Computed values

the reaction Ru(CH2CHCHCH2)(PhEt)* + O* → Ru(PhEt)* + CH2CHCHCH2O* on Ru(10-11) (PhEt: ethylbenzene) was studied in harmonic transition-state theory on RPBE//rev-vdW-DF2 (remark: an adsorbate's ring lies on the surface, and has nearly left its metal; the barrier may be far too high, as the path may not begin at the reactant's lowest pose; an earlier saddle may be higher), where its lg(kf/s⁻¹) at 200 °C, site-normalised, unit coverages equals -9.9, its lg(kf/s⁻¹) at 300 °C, site-normalised, unit coverages equals -5.7 and its lg(kf/s⁻¹) at 400 °C, site-normalised, unit coverages equals -2.8.
Within harmonic transition-state theory on rev-vdW-DF2, *Ir(CH2CHCH2)3 → *Ir(CH2CHCH2)2(CH2CCH2) + *H on NH*-precovered Ir(111), 5.6 NH* nm⁻² (periodic surface cell of 1.61 square nanometres) (remark: this method missed its lab check on clean surfaces' barriers; the layer has a lower arrangement that the search missed; the search may have missed a lower arrangement of the layer; may be too fast, as any rise to the separated fragments isn't counted) is found to have a log10 of the forward rate constant in s⁻¹ at 200 °C of 4.7, a log10 of the forward rate constant in s⁻¹ at 300 °C of 6.0 and a log10 of the forward rate constant in s⁻¹ at 400 °C of 7.0.